crystal & space group & system & theory & remark & result \\
\hline
Cl–H bond cleavage in HCl* on Si-terminated tetragonal WSi2(112) precovered to 8.0 Cl per nm² & - & in-plane cell area 1.24 nm² & harmonic transition-state theory on optB88-vdW//rev-vdW-DF2 & the same calculation in rev-vdW-DF2 missed its lab check on clean surfaces' barriers; the layer has a lower arrangement that the search missed; the surface itself rearranges; counts from the reactant's rearranged layer; may include a further rebuilding of the surface & base-10 logarithm of the reaction probability per incident gas molecule at 300 °C, if not blocked by the layer -5.3 \\
first intermediate of Si–O bond scission in SiF3-OSiH3 (SiO2 cluster model) by H3PO4 in water & - & 4 further explicit waters, etchant at 1 mol/L, associative path; at this point: adduct & B3LYP-D4/C-PCM & - & internuclear distance of the scissile Si–O bond to the leaving group 1.641 Å \\
rutile SnO2 & P42/mnm & F on O's site next to N on O's site, charge +1, spin 1/2, about C2v symmetry, nucleus: O with 3 Sn at 2.01 to 2.06 Å, 3.27 Å from the atom with the most spin, mean of 2 alike & DFT-HSE06 & - & smallest-magnitude principal value of the ¹⁷O hyperfine tensor 1.18 MHz; principal component of A(¹⁷O) with the second-largest magnitude 1.28 MHz; largest-magnitude principal value of the ¹⁷O hyperfine tensor 1.85 MHz; A_iso^core(¹⁷O) -0.33 MHz \\
c-CCH(O)CH2CH2CCHCHCH2/Rh(100) & - & - & RPBE//rev-vdW-DF2 & the same calculation in rev-vdW-DF2 missed its lab check & formation energy relative to H2O(g), CH4(g) and H2(g) 10.05 eV \\
aqueous cleavage of the Ti-N bond of Ti(OOH)(OH)2-NHTi(OH)3 (a cluster model of titanium nitride in peroxide) by H2O2 (keeping its O-O bond) & - & 3 added explicit waters, c(etchant) = 1 mol/L, via initial addition of the new group to the metal & LC-ωPBE-D3(BJ)/SMD//B3LYP-D4 & this method missed its lab check; includes the metal's uptake of water; the metal may hold too few waters; forms with a further bridge, which can be much lower, were left out & ΔG of the product complex vs. separated reactants (25 °C) -106.0 kJ/mol \\
otherwise clean AlSb(110) & - & reaction AsH2C(CH3)3(g) + CH3* → AsHC(CH3)3* + CH4(g) (exchange with a surface group; the molecule's H atom bonds to the surface group's C atom, and the rest of the molecule stays on the surface) at a surface Al atom, a neighbouring Sb bears H, 1.61 nm² cell & transition-state theory on rev-vdW-DF2//r²SCAN+rVV10 & not checked against measurements & common logarithm of the rate constant in s⁻¹ for the adsorbed reactant to cross the barrier at 400 °C 4.1; common logarithm of the rate constant in s⁻¹ for the adsorbed reactant to cross the barrier at 550 °C 5.6; common logarithm of the rate constant in s⁻¹ for the adsorbed reactant to cross the barrier at 700 °C 6.6 \\
bulk GaP (F-43m) in which Sn substitutes for 6.25% of the Ga (N_Sn = 1.5×10²¹ cm⁻³) & - & periodically repeated neutral dopants, lattice constants fixed at the undoped r2SCAN values, no SOC & LAK on r²SCAN geometries & not checked against measurements; the sampled k-points may miss some valleys & Fermi energy measured from the bottom of the conduction band in the dopant-free host with as many added electrons and a uniform neutralizing background 0.306 eV \\
α-cristobalite SiO2(101) with 4.9 single silanols per nm² & - & band of the bend of CH bonded to two C and Ru (the lower in wavenumber of 2 such; one mode per cell) at the reacting site after the step O-H* + Ru(EtCp)(dmpd) → O-Ru(dmpd)* + EtCpH (dmpd = 2,4-dimethylpentadienyl), 1.6 nm² cell & DFT-PBEsol & not checked against measurements; the product may have lower forms; rough, from few k-points & integrated IR absorption intensity per cell, summed over both in-plane polarisations 26 km/mol \\
a 2-atom Fe cluster on 4H-SiC(0001), with one H on each top Si atom & - & lowest form found, including any reaction with the surface & DFT-PBEsol & the same calculation in r2SCAN+rVV10 missed its lab check; it reacts with the surface, and a lower structure may well be missing & −E_form per atom of the adsorbed cluster, relative to isolated adatoms (positive = stable) 0.47 eV; energy per atom relative to the bulk metal 2.20 eV; Eb = (E_slab + n E_atom − E_cluster/slab)/n 3.46 eV \\
c-BN & - & manganese on the boron site (MnB), charge -1, spin 5/2, about Td symmetry, nucleus: B with 4 N at 1.56 to 1.57 Å, 4.44 Å from the atom with the most spin, mean of 12 alike & DFT-HSE06 & - & e²qQ/h for ¹¹B 0.07 MHz; atomic spin population (Voronoi partitioning) 0.000 electrons \\
CH3OH* fragmentation step giving CH3* + OH* on an Ir(100) slab & - & - & rev-vdW-DF2 & this method missed its lab check & barrier height from the adsorbed reactant to the transition state 1.56 eV; transition-state energy referenced to the vapor-phase reactant 0.80 eV \\
a-SrTiO3 & - & reaction Ti-O + NH3 → Ti-NH2 + H-O of one molecule with one Ti-O bond, at one 1.92 Å bond picked as typical, with the attacked Ti bonded to 5 O, and the leaving O to 3 Ti and 2 Sr at angles of 84°, 92°, 102° and 114° to the bond & r²SCAN+rVV10 & this method missed its lab check on reaction energies; a learned potential made the glass; other bonds change too; the search is unsure in glasses with a metal; the attacked bond doesn't fully break & change in Gibbs free energy on reaction at 1 bar per gaseous species and 25 °C 1.68 eV; change in Gibbs free energy on reaction at 1 bar per gaseous species and 400 °C 2.33 eV; change in Gibbs free energy on reaction at 1 bar per gaseous species and 900 °C 3.16 eV \\
zircon (ZrSiO4) & - & cadmium on the zirconium site (CdZr), atoms exchanged with reservoirs of the pure elements & rev-vdW-DF2 with HSE06 band edges & not checked against measurements & formation energy with the Fermi level at midgap 8.26 eV; defect charge state q (EF at midgap) -2 e \\
uncovered (111) face of aluminum & - & surface Al atom (bonded to 6 Al, and to C of the adsorbate; 0.6 Å above the adsorbate-free surface's top heavy atom; one of 2 alike) beside the adsorbed product of the step AlMe2* → AlMe* + Me* (earlier: AlMe3 monomer dissociates at its bond to Me), at a coverage of 0.91/nm² & r²SCAN+rVV10 & the product may have lower forms & shortest Al–Al bond 2.87 Å; largest bonded Al–Al distance 2.91 Å; substrate–adsorbate bond distance d(Al–C) 2.01 Å \\
Zn substituting for one Ti atom in the first layer of the Ti(0001) surface & - & - & rev-vdW-DF2 & this method missed its lab check on pure metals; magnetic, but relaxed without spin & formation energy of substitutional Zn on the Ti site (referenced to the elemental solids) -0.88 eV; impurity segregation energy, E(this site) − E(same site type 4.5 Å deep) -0.47 eV \\
amorphous oxide of In and Ga in the atomic ratio 1:2 & - & O atom (bonded to 1 In and 2 Ga; to 1 In and 3 Ga without the defect; 2.09 Å from the defect) at an O vacancy (charge +2; the missing O was bonded to 1 In and 2 Ga; nearest metals Ga at 2.1 Å, In at 2.1 Å, Ga at 2.2 Å, Ga at 2.6 Å and Ga at 3.4 Å) & HSE06 on r²SCAN geometries & such values missed their lab check; a learned potential made the glass & electric quadrupole coupling constant C_Q of the O-17 nucleus 5.87 MHz \\